Computed values

[HSE06] m-hafnium oxide, Sn–S complex (Sn_Hf–S_O), charge -1, spin 1/2, on the O site with 3 Hf at a mean 2.08 Å, about C1 symmetry, nucleus: O with 3 Hf at 2.14 to 2.22 Å, 1 Sn at 2.20 Å and 1 O at 2.46 Å, 2.2 Å from the atom with the most spin (remark: this charge is never the stable one): isotropic ¹⁷O hyperfine constant A_iso = -127 MHz, anisotropic part b of the ¹⁷O hyperfine interaction (A∥ = a_iso + 2b) = -12.9 MHz, ¹⁷O NQCC = -1.08 MHz, asymmetry of the EFG tensor = 0.37, net spin within the atom's Voronoi cell = 0.099 electrons, PAW-sphere s spin population of the atom = 0.014 electrons
[HSE06 on r2SCAN geometries] amorphous ternary oxide containing indium and zinc in a mole ratio of 5 to 1, In atom (bonded to 6 O; 2.56 Å from the defect) at interstitial H (charge -1; as a hydroxyl; nearest metals Zn at 2.4 Å, In at 2.6 Å, In at 2.6 Å, In at 2.7 Å and In at 2.9 Å) (remark: such values missed their lab check, which had only other elements; a learned potential made the glass; metals trap two of the electrons, and in HSE06 such forms are almost never as stable as charge +1; includes a lasting rearrangement of the glass): ¹¹⁵In C_Q = 253 MHz
[HSE06 on r2SCAN geometries] amorphous 5:1:3 indium-gallium-zinc oxide, Zn atom (bonded to 4 O; 2.42 Å from the defect) at interstitial H (charge -1; as a hydroxyl; nearest metals Ga at 2.3 Å, Zn at 2.4 Å, In at 2.7 Å, Zn at 2.8 Å and In at 2.9 Å) (remark: such values missed their lab check; a learned potential made the glass; it may ionize in a larger cell; metals trap two of the electrons, and in HSE06 such forms are almost never as stable as charge +1; includes a lasting rearrangement of the glass): C_Q(⁶⁷Zn) = 24.4 MHz
[HSE06] a-In-Sn-Zn-O (In:Sn:Zn = 1:1:1) containing an H_i defect (remark: a learned potential made the glass; not checked against measurements; leaves out levels buried in the valence band; some of its traps are shallow in r2SCAN, and may ionise in a larger cell): standard deviation of the filled Kohn-Sham defect-level position over sites, q = -1, as OH beside two trapped electrons = 0.44 eV
[rev-vdW-DF2] the reaction SiHCl3* → SiCl3* + H* on Si-terminated PtSi(011) (axes b < a < c) precovered with 15.8 Si per nm², 1.58 nm² cell (remark: this method missed its lab check on clean surfaces' barriers; the saddle has no imaginary mode on a rigid slab; the search may have missed a lower arrangement of the layer; the clean surface was searched harder than the layer; it binds differently on the clean surface): difference in gas-referenced transition-state energy between the covered and clean surfaces (covered − clean) = 0.29 eV
[ωB97M-V//ωB97X-D3(BJ)] gas-phase dissociative ionization e⁻ + As(NHMe)3 → As(NHMe)2 + NHMe⁺ (rearranged) + 2 e⁻ (remark: not checked against measurements): thermochemical threshold at 0 K = 8.69 eV
[r2SCAN] substitutional fluorine impurity (F_O) in low-density (5.53 g cm⁻³) amorphous InGaZnO4, where the removed O had bonds to Zn (1.82 Å), Ga (1.90 Å) and In (2.21 and 2.49 Å) (remark: a learned potential made the glass; not checked against measurements; one site in one model): Fermi level, counted upwards from the conduction band minimum, at which the ion takes two electrons and parts into a neutral O vacancy and a distant ion (charge +1) = 0.45 eV
[transition-state theory on rev-vdW-DF2//r2SCAN+rVV10] hydroxylated β-Ga2O3(010), with 5.8 terminal OH and 5.8 bridging OH per nm², reaction O-SnMe(NMe2)2* + H2O → O-SnMe(NMe2)(OH)* + HNMe2 (co-reactant's ligand exchange; following O-H* + SnMe(NMe2)3 → O-SnMe(NMe2)2* + HNMe2; the grafted Sn is bonded to one O and one OH of the surface), 1.37 nm² cell (remark: r2SCAN+rVV10 missed its lab check on barriers; a higher saddle may lie on the way; the barrier may be largely the molecule's release from another site): log₁₀ of the first-order rate constant for reaction from the adsorbed state, in s⁻¹, at 300 °C = 7.1, log₁₀ of the first-order rate constant for reaction from the adsorbed state, in s⁻¹, at 400 °C = 7.9
[rev-vdW-DF2] reaction cyclo[CCHCHCHCH]* → CHCHCHCHC* on Si-terminated HfSi(210) (axes b < c < a) (remark: this method missed its lab check; a much lower path may exist): forward activation barrier from the adsorbed reactant = 1.84 eV
[PBEsol] bare Rh(111), band of the symmetric Rh-O stretch of OH bonded to three Rh (one mode per cell) at the reacting site after the step H2O → OH* + H* (H2O dissociates at a bond to H), 1.0 nm² cell (remark: not checked against measurements; the product may have lower forms): infrared intensity per cell for polarization perpendicular to the surface = 1.6 km/mol
[ωB97M-V/SMD//B3LYP-D4] aqueous reaction SiH(OH)2-NHSiH3 + HF + H3PO4 (Si–N cleavage, silicon nitride cluster model), 1 M pre-complexed etchant, +3 explicit H2O, associative route (remark: this method missed its lab check; no saddle was found, so a constrained structure stands in for it): electronic energy of TS2 (Si-N bond cleavage) relative to the separated reactants = -71.7 kJ mol⁻¹
[r2SCAN+rVV10] Si(100)-(2×1) with one Si–OH and one Si–H on every dimer (same-side OH ordering along the row), reaction O-H* + O-SiH2(NEt2)* → (O)2SiH2* + HNEt2 (later ligand exchange; following O-H* + SiH2(NEt2)2 → O-SiH2(NEt2)* + HNEt2; the grafted Si is bonded to one O of the surface), periodic cell with a 1.18 nm² cross section (remark: may be largely strain): length of the new silicon–oxygen bond in the reaction product = 1.65 Å
[B3LYP-D4/C-PCM] first transition state in the aqueous cleavage of the Si-N bond of Si(OSiH3)(NH2)2-NHSiH3 (a cluster model of silicon oxynitride) by HF2⁻ with NH4⁺, 3 further explicit waters, etchant at 1 mol/L, its parts already together, associative path; at this point: Si-F forms: Si–N distance to the leaving group = 1.699 Å, magnitude of the unstable-mode frequency = 84 1/cm, r(Si–F, forming) = 2.501 Å, entering group–reaction centre–leaving group angle = 79 degrees
[LAK + Landauer transport] θ-CuAl2 symmetric tilt grain boundary (112)[1-10] with substitutional Mg on Al sites, number of solute atoms per unit GB area = 1.21 nm⁻² (remark: the same calculation in r2SCAN missed its lab check on pure metals' clean boundaries; may include another fault beside the boundary; a lower structure may exist; may not be converged): ΔRA relative to the clean boundary = 0.022 fΩ m², resistance-area product = 0.635 fΩ m², mean electron reflectivity = 38.2 %, ballistic Landauer conductance per unit area = 0.6019 ×10¹⁵ S/m²
[r2SCAN] amorphous 2:1:3 indium-gallium-zinc oxide, O atom (bonded to 1 In and 3 Zn; 3.29 Å from the defect) at interstitial H (charge -1; as H on metal; nearest metals Zn at 1.7 Å, In at 1.9 Å, Zn at 2.9 Å, Zn at 3.4 Å and Ga at 3.5 Å) (remark: not checked against measurements; a learned potential made the glass; usually not the lowest form at this charge; includes a lasting rearrangement of the glass; without the cell's charged background, about 0.2 eV higher per unit of positive charge; with the core hole its sign may differ): initial-state O 1s binding energy relative to the average for oxygen in the defect-free film = 0.17 eV, defect-induced initial-state shift in the O 1s binding energy of the same atom = -0.12 eV
[HSE06 (partly with r2SCAN force constants) + T-matrix and Boltzmann transport] cubic indium arsenide [F-43m], Pb-for-In substitution (Pb_In), [defect] = 1×10²⁰ cm⁻³, q = +1, ignoring scattering from mobile carriers (remark: the same calculation in r2SCAN missed its lab check on dopants that give free carriers; the defect's scattering is probably a little low): lattice thermal conductivity reduction at 300 K = 31 %, 300 K thermal resistivity rise due to defects = 17 m K/kW